BEEF-vdW run on Ca3CoMnO6 (R-3c), neutral Co-on-Mn antisite, 44-atom cell finished: net spin magnetization integrated over the cell = 22 μ_B, largest single-site spin moment (m_max) = 2.625 μ_B
mBJ run on delafossite CuGaO2 (R-3m), Cr substituting for Cu, 25% Cr finished: net spin magnetization integrated over the cell = 5 μ_B, largest single-site spin moment (m_max) = 4.132 μ_B
DFT (PBEsol) run on α-quartz SiO2 (P3221), Fe substituting for Si, 1 in 9 finished: net spin magnetization integrated over the cell = 4 μ_B, largest single-site spin moment (m_max) = 2.878 μ_B
DFT-LDA run on chalcopyrite AgInS2 (I-42d), Ti substituting for In, 1 in 10 (remark: doubtful: the moment doesn't fit the electron count, so bands are partly filled on this k-mesh) finished: net spin magnetization integrated over the cell = 0.750 μ_B, largest single-site spin moment (m_max) = 0.553 μ_B
r2SCAN meta-GGA run on stannite copper cadmium tin selenide, Ta dopant on a Sn site (TaSn), substituted fraction x = 1/4 (remark: doubtful: the moment doesn't fit the electron count, so bands are partly filled on this k-mesh) finished: net spin magnetization integrated over the cell = 0.555 μ_B, largest single-site spin moment (m_max) = 0.317 μ_B
r2SCAN+D3(BJ)-ATM run on cubic hafnium pyrovanadate (Pa-3), C dopant on an O site (C_O) (next to 2 V), substituted fraction x = 1/28 finished: net spin magnetization integrated over the cell = 2 μ_B
DFT (PBEsol) run on tetragonal PbTiO3 (P4mm), Ga substituting for Pb, 25% Ga finished: net spin magnetization integrated over the cell = 1 μ_B
HSE06 hybrid DFT run on austenite (iron), substitutional Ge (GeFe), substituted fraction x = 1/27 (remark: doubtful) finished: net spin magnetization integrated over the cell = 78.89 μ_B